Simulation summary

Crystal, Case, Method, Remark, Result
HF2⁻-mediated Si–Sn bond scission in the SiGeSn model cluster SiH2(OH)-SnH3 in water, "3 extra explicit H2O, [etchant] = 1 M, direct route, no adduct", LC-ωPBE-D3(BJ)/SMD//B3LYP-D4, this method missed its lab check, "Gibbs free energy of the reactant complex relative to the separated reactants at 25 °C 21.2 kJ mol⁻¹; Gibbs energy of the first transition state relative to the separated reactants (Si-F forms, Si-Sn breaks and 2 H transfers, 25 °C) 61.3 kJ/mol; Gibbs energy of the first intermediate relative to the separated reactants (with the bond broken and a new group on the center, 25 °C) 19.5 kJ/mol; ΔG(separated reactants → TS2) for Si–F bond formation with transfer of H at 25 °C 39.6 kJ mol⁻¹; ΔG of the second intermediate vs. separated reactants (bond broken, new group bound to the center, 25 °C) 18.8 kJ mol⁻¹; Gibbs free energy of intermediate 3 (bond cleaved, new group on the central atom) relative to the separated reactants at 25 °C 8.7 kJ mol⁻¹"
Si–Ge bond cleavage by aqueous HF2⁻ in Si(OSiH3)(GeH3)2-GeH3 (a cluster model of SiGe beneath its native oxide), "3 additional explicit water molecules, 1 M etchant, associative mechanism", r2SCAN-D4/SMD//B3LYP-D4, this method missed its lab check, "Gibbs free energy of the reactant complex relative to the separated reactants at 25 °C 32.0 kJ mol⁻¹; free energy of TS1 with respect to the isolated reactants at 25 °C (Si–F formation with 2 H transfers) 44.8 kJ mol⁻¹; G(first intermediate, adduct) − G(separated reactants) at 25 °C 40.9 kJ mol⁻¹; ΔG of the second intermediate vs. separated reactants (bond broken, new group bound to the center, 25 °C) 51.7 kJ mol⁻¹; third transition-state free energy at 25 °C for silicon–fluorine bond formation with hydrogen transfer, referenced to infinitely separated reactants 55.3 kJ mol⁻¹; Gibbs free energy of intermediate 3 (bond cleaved, new group on the central atom) relative to the separated reactants at 25 °C 45.9 kJ mol⁻¹"
aqueous cleavage of the Si-B bond of SiH2(OH)-BH3⁻ (a cluster model of boron-doped silicon) by F⁻, "3 extra explicit H2O, [etchant] = 1 M, direct route, no adduct", ωB97M-V/C-PCM//B3LYP-D4, this method missed its lab check; continuum solvation is poor at so high a charge, "Gibbs free energy of the reactant complex relative to the separated reactants at 25 °C 26.8 kJ mol⁻¹; Gibbs energy at 25 °C of the hydrogen-transfer transition state TS1 with respect to the infinitely separated reactants 159.3 kJ mol⁻¹; intermediate Gibbs free energy w.r.t. reactants at infinite separation (unbroken bond, 25 °C) 76.7 kJ mol⁻¹; Gibbs energy of the second transition state relative to the separated reactants (Si-F forms and Si-B breaks, 25 °C) 89.9 kJ/mol; relative free energy of the product complex (PC) at 25 °C, with the sum of the isolated reactants set to zero -59.4 kJ mol⁻¹"
the aqueous oxidation of the Si-Si bond of Si(SiH3)(NH2)(OH)-SiH3 (a cluster model of silicon with nitrogen) by HO2⁻, "3 further explicit waters, etchant at 1 mol/L, multistep oxidation", r2SCAN-D4/SMD//B3LYP-D4, this method missed its lab check, "Gibbs free energy of the reactant complex relative to the separated reactants at 25 °C -14.2 kJ mol⁻¹; free energy of the Si–O bond-forming transition state TS1 relative to the isolated reactants at 25 °C 18.2 kJ mol⁻¹; G(adduct intermediate) − G(separated reactants) at 25 °C -4.2 kJ mol⁻¹; G(TS2) − G(separated reactants) for Si–O bond making, Si–Si and O–O bond breaking and H transfer at 25 °C -12.0 kJ mol⁻¹; relative free energy of the product complex (PC) at 25 °C, with the sum of the isolated reactants set to zero -543.6 kJ mol⁻¹"
the aqueous cleavage of the Si-O bond of Si(OH)3-OPO(OH)2 (a cluster model of phosphosilicate glass) by HF2⁻, "3 further explicit waters, etchant at 1 mol/L, associative path", ωB97M-V/SMD//B3LYP-D4, this method missed its lab check, "Gibbs free energy of the reactant complex relative to the separated reactants at 25 °C -22.0 kJ mol⁻¹; free energy of TS1 with respect to the isolated reactants at 25 °C (Si–F formation with 2 H transfers) 3.3 kJ mol⁻¹; G(adduct intermediate) − G(separated reactants) at 25 °C -35.9 kJ mol⁻¹; Gibbs energy at 25 °C of the second transition state, where the silicon–oxygen bond breaks, referenced to infinitely separated reactants -10.3 kJ mol⁻¹; relative free energy of the product complex (PC) at 25 °C, with the sum of the isolated reactants set to zero -31.8 kJ mol⁻¹"
the aqueous cleavage of the Ge-O bond of Ge(OH)3-OSiH3 (a cluster model of SiGe's oxide) by HF, "3 further explicit waters, etchant at 1 mol/L, associative path", LC-ωPBE-D3(BJ)/SMD//B3LYP-D4, this method missed its lab check, "Gibbs free energy of the reactant complex relative to the separated reactants at 25 °C 24.3 kJ mol⁻¹; free energy of TS1 with respect to the isolated reactants at 25 °C (Ge–F formation with 2 H transfers) 38.1 kJ mol⁻¹; G(first intermediate, adduct) − G(separated reactants) at 25 °C 24.6 kJ mol⁻¹; ΔG(separated reactants → adduct Int2) at 25 °C 26.6 kJ mol⁻¹; Gibbs free energy change from the isolated reactants to transition state 3 (germanium–oxygen bond scission) at 25 °C 33.6 kJ mol⁻¹; relative free energy of the product complex (PC) at 25 °C, with the sum of the isolated reactants set to zero 26.6 kJ mol⁻¹"
Si–O bond-breaking reaction of the SiO2 model cluster Si(OSiH3)(OH)2-OSiH3 with HF and HCl in water, "with 3 extra water molecules treated explicitly, 1 mol L⁻¹ preassembled etchant, via an associative pathway", r2SCAN-D4/SMD//B3LYP-D4, this method missed its lab check, "Gibbs free energy of the reactant complex relative to the separated reactants at 25 °C 11.9 kJ mol⁻¹; free energy of TS1 with respect to the isolated reactants at 25 °C (Si–F formation with 3 H transfers) 57.3 kJ mol⁻¹; G(first intermediate, adduct) − G(separated reactants) at 25 °C 24.0 kJ mol⁻¹; ΔG(separated reactants → adduct Int2) at 25 °C 39.9 kJ mol⁻¹; relative Gibbs energy of intermediate 3 (adduct, 25 °C, separated reactants = 0) 36.0 kJ mol⁻¹; free energy of the Si–O bond-breaking transition state TS4 relative to the isolated reactants at 25 °C 37.8 kJ mol⁻¹"
the aqueous cleavage of the Si-H bond of Si(SiH3)2(OH)-H (a cluster model of silicon) by HF2⁻, "3 further explicit waters, etchant at 1 mol/L, associative path", DLPNO-CCSD(T)/CBS//B3LYP-D4 plus ωB97M-V/SMD solvation, this method missed its lab check, "Gibbs free energy of the reactant complex relative to the separated reactants at 25 °C 18.3 kJ mol⁻¹; free energy of the Si–F bond-forming transition state TS1 relative to the isolated reactants at 25 °C 58.5 kJ mol⁻¹; G(adduct intermediate) − G(separated reactants) at 25 °C 41.6 kJ mol⁻¹; ΔG‡ of TS2 (Si–H scission with H transfer, 25 °C) measured from the separated reactants 55.0 kJ mol⁻¹; relative free energy of the product complex (PC) at 25 °C, with the sum of the isolated reactants set to zero -59.6 kJ mol⁻¹"
aqueous cleavage of the Si-O bond of Si(CH3)2(CH2OC(O)(C(CH3)(=CH2)))-OCH2CH3 by OH⁻, "3 additional explicit water molecules, 1 M etchant, associative mechanism", r2SCAN-D4/SMD//B3LYP-D4, this method missed its lab check, "Gibbs free energy of the reactant complex relative to the separated reactants at 25 °C 28.8 kJ mol⁻¹; Gibbs energy of activation for TS1 measured from the separated reactants (Si-O formation and H transfer, 25 °C) 53.5 kJ mol⁻¹; G(adduct intermediate) − G(separated reactants) at 25 °C 46.9 kJ mol⁻¹; Gibbs energy at 25 °C of the second transition state, where the silicon–oxygen bond breaks, referenced to infinitely separated reactants 54.7 kJ mol⁻¹; relative free energy of the product complex (PC) at 25 °C, with the sum of the isolated reactants set to zero -8.1 kJ mol⁻¹"
aqueous cleavage of the Si-Si bond of SiH-Si across the dimer of a nine-atom cage cut from Si(100) and capped with H (a cluster model of silicon) by water, "3 additional explicit water molecules, pure water, direct pathway without an adduct", ωB97M-V/C-PCM//B3LYP-D4, this method missed its lab check, "Gibbs free energy of the reactant complex relative to the separated reactants at 25 °C 30.8 kJ mol⁻¹; ΔG(TS1) vs. separated reactants (Si-O forms, Si-Si breaks, H transfer, 25 °C) 106.7 kJ mol⁻¹; Gibbs energy with respect to the infinitely separated reactants of the intermediate with the bond cleaved and a new group attached to the centre at 25 °C 101.6 kJ mol⁻¹; ΔG(TS2, 2 H transfers) vs. separated reactants at 25 °C 104.2 kJ mol⁻¹; relative free energy of the product complex (PC) at 25 °C, with the sum of the isolated reactants set to zero -32.0 kJ mol⁻¹"
aqueous oxidation of the Si-Si bond of Si(SiH3)(NH2)(OH)-SiH3 (a cluster model of silicon with nitrogen) by H2O2, "stepwise oxidation mechanism, 3 additional explicit waters, etchant concentration 1 mol/L", DLPNO-CCSD(T)/CBS//B3LYP-D4 plus ωB97M-V/SMD solvation, this method missed its lab check, "Gibbs free energy of the reactant complex relative to the separated reactants at 25 °C 37.3 kJ mol⁻¹; free energy of TS1 with respect to the isolated reactants at 25 °C (Si–O formation with 4 H transfers) 83.4 kJ mol⁻¹; G(adduct intermediate) − G(separated reactants) at 25 °C -2.4 kJ mol⁻¹; G(TS2) − G(separated reactants) for Si–O bond making, Si–Si and O–O bond breaking and H transfer at 25 °C 38.7 kJ mol⁻¹; relative free energy of the product complex (PC) at 25 °C, with the sum of the isolated reactants set to zero -542.8 kJ mol⁻¹"
aqueous-phase scission of the aluminum–oxygen bond in Al(OH)F(H2O)-OAl(OH)2(H2O) (a molecular model for Al2O3) by H3PO4, "3 extra explicit H2O, [etchant] = 1 M, incoming ligand coordinates to the metal first", PBE0-D3(BJ)/SMD//B3LYP-D4, "this method missed its lab check; includes the metal's uptake of water; the metal may hold too few waters; forms with a further bridge, which can be much lower, were left out", "Gibbs free energy of the reactant complex relative to the separated reactants at 25 °C -31.4 kJ mol⁻¹; free energy of the Al–O bond-forming transition state TS1 relative to the isolated reactants at 25 °C -7.1 kJ mol⁻¹; relative free energy of the pre-cleavage intermediate carrying a new non-aqua ligand on the metal (25 °C, sum of isolated reactants set to zero) -66.6 kJ mol⁻¹; Gibbs free energy of TS2 (Al–O bond cleavage with H transfer) relative to the separated reactants at 25 °C -22.8 kJ mol⁻¹; relative free energy of the product complex (PC) at 25 °C, with the sum of the isolated reactants set to zero -43.1 kJ mol⁻¹"
aqueous oxidation of the Si-H bond of Si(OSiH3)3-H (a cluster model of silicon's native oxide) by H2O2 with H3O⁺, "3 additional explicit water molecules, 1 M preassociated etchant, stepwise oxidation", ωB97M-V/SMD//B3LYP-D4, this method missed its lab check, "Gibbs free energy of the reactant complex relative to the separated reactants at 25 °C 30.3 kJ mol⁻¹; free energy of TS1 with respect to the isolated reactants at 25 °C (Si–O formation with 2 H transfers) 87.3 kJ mol⁻¹; G(adduct intermediate) − G(separated reactants) at 25 °C 79.5 kJ mol⁻¹; Gibbs energy of the second transition state relative to the separated reactants (H-O forms, Si-H breaks, O-O breaks and 2 H transfers, 25 °C) 122.7 kJ/mol; relative free energy of the product complex (PC) at 25 °C, with the sum of the isolated reactants set to zero -438.0 kJ mol⁻¹"
aqueous cleavage of the Si-N bond of Si(NH2)2F-NHSiH3 (a cluster model of silicon nitride) by H2O2 (keeping its O-O bond), "3 additional explicit water molecules, 1 M etchant, associative mechanism", LC-ωPBE-D3(BJ)/SMD//B3LYP-D4, this method missed its lab check, "Gibbs free energy of the reactant complex relative to the separated reactants at 25 °C 21.7 kJ mol⁻¹; free energy of the Si–O bond-forming transition state TS1 relative to the isolated reactants at 25 °C 44.8 kJ mol⁻¹; G(first intermediate, adduct) − G(separated reactants) at 25 °C 30.3 kJ mol⁻¹; ΔG(separated reactants → adduct Int2) at 25 °C 46.0 kJ mol⁻¹; relative Gibbs energy of intermediate 3 (adduct, 25 °C, separated reactants = 0) -25.1 kJ mol⁻¹; free energy ΔG of the fourth reaction intermediate referenced to infinitely separated reactants (adduct, 25 °C) -4.4 kJ mol⁻¹"
aqueous reaction between HF and GeF3-H that breaks the Ge–H bond, "3 additional explicit water molecules, 1 M etchant, associative mechanism", PBE0-D3(BJ)/SMD//B3LYP-D4, this method missed its lab check, "Gibbs free energy of the reactant complex relative to the separated reactants at 25 °C 30.5 kJ mol⁻¹; G(first intermediate, adduct) − G(separated reactants) at 25 °C 14.9 kJ mol⁻¹; ΔG(separated reactants → TS2) for Ge–F bond formation with transfer of H at 25 °C 60.2 kJ mol⁻¹; ΔG(separated reactants → adduct Int2) at 25 °C 18.2 kJ mol⁻¹; Gibbs energy of the third transition state relative to the separated reactants (Ge-H breaks and H transfer, 25 °C) 86.0 kJ/mol; relative free energy of the product complex (PC) at 25 °C, with the sum of the isolated reactants set to zero -11.5 kJ mol⁻¹"
Si–N bond cleavage by aqueous HF2⁻ in the silicon nitride cluster model Si(NH2)2(OH)-NH2, "3 additional explicit water molecules, 1 M etchant, associative mechanism", DLPNO-CCSD(T)/CBS//B3LYP-D4 plus ωB97M-V/SMD solvation, this method missed its lab check, "Gibbs free energy of the reactant complex relative to the separated reactants at 25 °C 18.5 kJ mol⁻¹; free energy of the Si–F bond-forming transition state TS1 relative to the isolated reactants at 25 °C 40.4 kJ mol⁻¹; G(first intermediate, adduct) − G(separated reactants) at 25 °C -21.4 kJ mol⁻¹; ΔG(separated reactants → adduct Int2) at 25 °C -33.8 kJ mol⁻¹; Gibbs energy at 25 °C of the second transition state, where the silicon–nitrogen bond breaks, referenced to infinitely separated reactants -20.3 kJ mol⁻¹; relative free energy of the product complex (PC) at 25 °C, with the sum of the isolated reactants set to zero -24.3 kJ mol⁻¹"
"rupture of the Si–O linkage in an anionic cluster model of borosilicate glass, SiF3-OB(OH)3⁻, by H3PO4 with water as solvent", "3 additional explicit water molecules, 1 M etchant, associative mechanism", ωB97M-V/SMD//B3LYP-D4, this method missed its lab check, "Gibbs free energy of the reactant complex relative to the separated reactants at 25 °C -1.3 kJ mol⁻¹; free energy of the Si–O bond-forming transition state TS1 relative to the isolated reactants at 25 °C 15.3 kJ mol⁻¹; G(first intermediate, adduct) − G(separated reactants) at 25 °C -0.1 kJ mol⁻¹; Gibbs energy ΔG of transition state 2 (transfer of hydrogen) relative to the infinitely separated reactants at 25 °C 25.7 kJ mol⁻¹; ΔG(separated reactants → adduct Int2) at 25 °C 11.8 kJ mol⁻¹; ΔG(TS3, Si–O formation) vs. separated reactants at 25 °C 17.9 kJ mol⁻¹"
aqueous-phase scission of the aluminum–nitrogen bond in Al(OH)2(H2O)-NHAl(OH)2(H2O) (a molecular model for AlN) by H3PO4, "3 extra explicit H2O, [etchant] = 1 M, incoming ligand coordinates to the metal first", PBE0-D3(BJ)/SMD//B3LYP-D4, "this method missed its lab check; includes the metal's uptake of water; the metal may hold too few waters; forms with a further bridge, which can be much lower, were left out", "Gibbs free energy of the reactant complex relative to the separated reactants at 25 °C -29.1 kJ mol⁻¹; free energy of the Al–O bond-forming transition state TS1 relative to the isolated reactants at 25 °C -12.1 kJ mol⁻¹; relative free energy of the pre-cleavage intermediate carrying a new non-aqua ligand on the metal (25 °C, sum of isolated reactants set to zero) -61.2 kJ mol⁻¹; Gibbs energy at 25 °C of the second transition state, where the aluminum–nitrogen bond breaks, referenced to infinitely separated reactants -9.0 kJ mol⁻¹; relative free energy of the product complex (PC) at 25 °C, with the sum of the isolated reactants set to zero -96.7 kJ mol⁻¹"
hydrolytic Si–Cl scission in SiCl3-Cl by H3O⁺ under acidic aqueous conditions, "3 additional explicit water molecules, 1 M etchant, associative mechanism", PBE0-D3(BJ)/SMD//B3LYP-D4, "this method missed its lab check; probably too high, as the hydronium must stay beside the bond", "Gibbs free energy of the reactant complex relative to the separated reactants at 25 °C 47.0 kJ mol⁻¹; free energy of the Si–O bond-forming transition state TS1 relative to the isolated reactants at 25 °C 82.6 kJ mol⁻¹; G(adduct intermediate) − G(separated reactants) at 25 °C 67.3 kJ mol⁻¹; free energy at 25 °C of the transition state TS2 for Si–Cl cleavage with 2-fold H transfer relative to the reactants at infinite separation 76.1 kJ mol⁻¹; relative free energy of the product complex (PC) at 25 °C, with the sum of the isolated reactants set to zero 21.9 kJ mol⁻¹"
aqueous-phase silicon–nitrogen bond scission by HF2⁻ in silicon oxynitride modeled as the Si(OSiH3)(NH2)2-NHSiH3 cluster, "3 additional explicit water molecules, 1 M etchant, associative mechanism", ωB97M-V/C-PCM//B3LYP-D4, this method missed its lab check, "Gibbs free energy of the reactant complex relative to the separated reactants at 25 °C 46.4 kJ mol⁻¹; free energy of the Si–F bond-forming transition state TS1 relative to the isolated reactants at 25 °C 58.6 kJ mol⁻¹; G(first intermediate, adduct) − G(separated reactants) at 25 °C -18.9 kJ mol⁻¹; ΔG(separated reactants → adduct Int2) at 25 °C 63.2 kJ mol⁻¹; relative Gibbs energy of intermediate 3 (adduct, 25 °C, separated reactants = 0) 21.7 kJ mol⁻¹; free energy of the Si–N bond-breaking transition state TS4 relative to the isolated reactants at 25 °C 38.1 kJ mol⁻¹"
Si cluster model Si(SiH3)3-H undergoing Si-H oxidation by peroxyacetic acid in water, "microsolvated by 3 additional waters, 1 mol/L etchant, concerted oxidation", LC-ωPBE-D3(BJ)/SMD//B3LYP-D4, this method missed its lab check, "Gibbs free energy of the reactant complex relative to the separated reactants at 25 °C 21.2 kJ mol⁻¹; activation free energy ΔG‡ with respect to the isolated reactants for Si–H/O–O cleavage and Si–O/H–O formation with 2 H transferred at 25 °C 165.2 kJ mol⁻¹; relative free energy of the product complex (PC) at 25 °C, with the sum of the isolated reactants set to zero -383.6 kJ mol⁻¹"
Ge–O bond cleavage in Ge(OH)3-OSi(OH)3 (a cluster model of SiGe oxide) by aqueous OH⁻, "3 additional explicit water molecules, 1 M etchant, associative mechanism", ωB97M-V/SMD//B3LYP-D4, this method missed its lab check, "Gibbs free energy of the reactant complex relative to the separated reactants at 25 °C -27.5 kJ mol⁻¹; Gibbs energy of activation for TS1 measured from the separated reactants (Ge-O formation and H transfer, 25 °C) -13.0 kJ mol⁻¹; G(adduct intermediate) − G(separated reactants) at 25 °C -38.0 kJ mol⁻¹; Gibbs energy at 25 °C of the second transition state, where the germanium–oxygen bond breaks, referenced to infinitely separated reactants -6.6 kJ mol⁻¹; relative free energy of the product complex (PC) at 25 °C, with the sum of the isolated reactants set to zero -17.3 kJ mol⁻¹"
aqueous Si–H oxidation of SiF3-H with H2O2 as the oxidant, "stepwise oxidation mechanism, 3 additional explicit waters, etchant concentration 1 mol/L", LC-ωPBE-D3(BJ)/SMD//B3LYP-D4, this method missed its lab check, "Gibbs free energy of the reactant complex relative to the separated reactants at 25 °C 36.1 kJ mol⁻¹; G(adduct intermediate) − G(separated reactants) at 25 °C 27.5 kJ mol⁻¹; ΔG‡ of TS2 for H transfer with O–H formation, Si–H cleavage and O–O cleavage at 25 °C, measured from the separated reactants 93.4 kJ mol⁻¹; relative free energy of the product complex (PC) at 25 °C, with the sum of the isolated reactants set to zero -434.1 kJ mol⁻¹"
aqueous oxidation of the Si-Si bond of SiH(OSiH3)(SiH3)-SiH3 (a cluster model of silicon's native oxide) by H2O2, "stepwise oxidation mechanism, 3 additional explicit waters, etchant concentration 1 mol/L", r2SCAN-D4/SMD//B3LYP-D4, this method missed its lab check, "Gibbs free energy of the reactant complex relative to the separated reactants at 25 °C 27.8 kJ mol⁻¹; G(adduct intermediate) − G(separated reactants) at 25 °C 60.5 kJ mol⁻¹; G(TS2) − G(separated reactants) at 25 °C (TS2: Si–O formation, Si–Si and O–O cleavage, 2 H transfers) 60.0 kJ mol⁻¹; relative free energy of the product complex (PC) at 25 °C, with the sum of the isolated reactants set to zero -486.9 kJ mol⁻¹"